DFT results

## Sc6Ir3RhSn2 (I4mm)
SevenNet-0 (machine-learned potential) results
bulk modulus K: 115 GPa

## monoclinic Sn$_6$Te$_5$ (C2/m)
PET-OMAD-S (machine-learned potential) results
bulk modulus K: 22 GPa

## Be6CdHgS8 (F-43m)
PET-MAD-S 1.6 (machine-learned potential) results
bulk modulus K: 85 GPa

## rhombohedral PtKF$_6$ (R$\bar{3}$m)
SevenNet-l3i5 (machine-learned potential) results
bulk modulus K: 18 GPa